We ran r²SCAN+rVV10 on GaAg₂SbTe₄ (space group #42) and found that its density of states at the Fermi level with spin-orbit coupling is 0.03 per eV per atom.

We ran r²SCAN+rVV10 on IrLa₆P₂Se₃ (space group #12) and found that its CIE 1976 lightness is 61, its a* value is -6, its CIE b* is -6 and its CIELAB chroma C* is 9.

We ran r²SCAN+U on iron chromium vanadium oxide (FeCrV₄O₁₂) (space group #5) and found that its elastic tensor component C46 is -7.4 GPa.

When V4Mo2Cr3 (space group P-3m1) is calculated with r2SCAN, the mean atoms-in-molecules (AIM) basin volume for V is 11.2 Å3, the mean atoms-in-molecules (AIM) basin volume for Mo is 18.2 Å3 and the mean atoms-in-molecules (AIM) basin volume for Cr is 13.3 Å3.